{"formula": "AgAuCdO4", "sg": "P-1", "xc": "WC", "remark": "doubtful: it includes the strain energy of another functional's geometry", "energy relative to the composition-weighted average of Ag₂CdO₄ and Au₂CdO₄ in their I41/a forms [meV atom⁻¹]": -4.280}
{"formula": "B1 CaO", "xc": "DFT-r2SCAN", "longitudinal sound speed in the polycrystalline material [km/s]": 8.186, "speed of sound (shear waves, polycrystal) [km/s]": 4.927, "Debye temperature derived from elastic moduli [K]": 676.7, "experiment": "longitudinal speed of sound = 8.211 km/s (rock salt, 298 K, Hill average of single-crystal constants, pulse ultrasonics), transverse speed of sound = 4.928 km/s (rock salt, single crystal, 298 K, Hill average from single-crystal constants, ultrasonic pulse), Debye temperature = 673 K (298 K, from elastic constants, sound velocities)"}